Computed values

HfAl3 [Fmmm] | PBEsol (remark: doubtful: two programs disagree under PBEsol) | Im(ñ) at 589 nm: 2.843
Li2RhAl [F-43m] | SCAN+rVV10 (remark: doubtful) | Im(ñ) at 589 nm: 3.855
Ag [Im-3m] | PBEsol (remark: doubtful: two programs disagree under PBEsol) | Im(ñ) at 589 nm: 2.530 | real part of the complex refractive index at 193 nm: 1.144 | Im(ñ) at 193 nm: 1.047; vs measured: Ag (Fm-3m): refractive index 0.13 (at 633 nm)
Ca2AgCu3P4 [P-4m2] | LDA (remark: doubtful) | Im(ñ) at 589 nm: 2.176
PbZrO3 [R-3c] | ωB97X | Im(ñ) at 589 nm: 0.000 | Im(ñ) at 193 nm: 0.000
Pd3Al [P4/mbm] | TM (remark: doubtful) | Im(ñ) at 589 nm: 4.072
Ir10CoAu [C2/m] | r2SCAN (remark: doubtful: two programs disagree under PBEsol) | Im(ñ) at 589 nm: 5.739 | Im(ñ) at 193 nm: 1.916
Ag2Au3Sn [C2] | PBEsol (remark: doubtful: two programs disagree under PBEsol) | Im(ñ) at 589 nm: 4.141 | real part of the complex refractive index at 193 nm: 1.384